BaMn2SbAs in I4mm by HSE06 (remark: not the ground state; doubtful: it relaxed to a cell whose proportions differ from the given one's by over 8%; without LO-TO splitting) => highest zone-center phonon frequency 200 cm-1
CoSF in P3m1, on the lattice of IrSF by r²SCAN+rVV10 (remark: without LO-TO splitting) => highest zone-center phonon frequency 423 cm-1
HfZrTiTeO5 in P1, #1 by rVV10 (remark: without LO-TO splitting) => highest zone-center phonon frequency 625 cm-1
ScTi2N3 in Immm by PET-MAD-S 1.6 (machine-learned potential) (remark: without LO-TO splitting) => highest zone-center phonon frequency 587 cm-1
ordered Hf0.5Zr0.5O2 in Pc, #7, -0.5% biaxial strain in the (001) plane by r²SCAN (remark: without LO-TO splitting) => highest zone-center phonon frequency 740 cm-1
InGa2N2As in Imm2, #44 by HSE06 (remark: without LO-TO splitting) => highest zone-center phonon frequency 557 cm-1
cubic NbC, +2.25% uniaxial strain along [111], other dimensions held by MEAM (force field) (remark: without LO-TO splitting) => highest zone-center phonon frequency 530 cm-1; vs experimental value: unstrained NbC (Fm-3m): zone-centre TO phonon = 17 THz (zone-centre optical mode, TO and LO not distinguished)
SrSbNO2 in Ima2 by MACE-MPA-0+D3(BJ) (machine-learned potential) (remark: without LO-TO splitting) => highest zone-center phonon frequency 836 cm-1
WRh in Pmma, #51, -1.2% biaxial strain in the (010) plane by HSE06 (remark: without LO-TO splitting) => highest zone-center phonon frequency 234 cm-1
Co2TiSi2 in I4/mmm, #139 by AM05 (remark: without LO-TO splitting) => highest zone-center phonon frequency 568 cm-1
Sc3GeTe2 in P-3m1, #164 by PET-OMAD-S (machine-learned potential) (remark: without LO-TO splitting) => highest zone-center phonon frequency 247 cm-1
Mg2Hg4Se5S in Cm, #8, +1.5% biaxial strain in the (100) plane by GGA-PBEsol (remark: without LO-TO splitting) => highest zone-center phonon frequency 326 cm-1